Computed values

optB88-vdW//rev-vdW-DF2 run on decomposition of chemisorbed or physisorbed CH₂OH to surface-bound HCHO and H on Al/Ru-terminated RuAl(110) (remark: not checked against measurements) finished: energy change of the surface reaction, each species adsorbed on its own = -0.91 eV
r²SCAN with a full core hole run on amorphous In-Zn oxide (In:Zn = 2:1), O atom (neighbours Zn at 2.03 Å (which has 4 O), Zn at 2.10 Å (5 O), In at 2.10 Å (5 O), In at 2.10 Å (6 O)), defect-free, quenched sample 1, 1 eV broadening, energy scale calibrated to ZnO's measured peak (remark: not checked against measurements; a learned potential made the glass) finished: oxygen K-edge photoabsorption cross section at peak 1 of 4 = 0.79 Mb, O K-edge XAS peak cross-section (peak 2 of 4) = 0.89 Mb, oxygen K-edge X-ray absorption cross section at peak 3 of 4 = 0.63 Mb, O K-edge XAS peak cross-section (peak 4 of 4) = 0.42 Mb
r²SCAN on HSE06 geometries run on β-Si₃N₄, Ge-Hf pair (Ge_Si–Hf_Si), charge -1, spin 1/2, about C1 symmetry, nucleus: N with 3 Si at 1.72 to 1.76 Å, 3.18 Å from the atom with the most spin (remark: this charge is never the stable one; in a test radical the isotropic part was over 25% off the all-electron value) finished: isotropic hyperfine parameter A_iso of ¹⁴N = 37.6 MHz, nitrogen-14 anisotropic hyperfine parameter (A∥ − a)/2 = 1.94 MHz
r²SCAN run on rutile TiO₂ [P4₂/mnm], Ga-H pair (Ga_Ti–Hᵢ), charge 0, C1 symmetry, atom: the defect's H, with 1 O and 1 Ti as neighbours (remark: the perfect host has unstable modes in r2SCAN) finished: O-H-Ti angle = 64 °, H···O distance to the nearest acceptor that the O–H bond points toward = 2.12 Å, O···O distance to the nearest acceptor that the O–H bond points toward = 3.08 Å, ∠O–H···O (nearest acceptor faced by O–H) = 170 °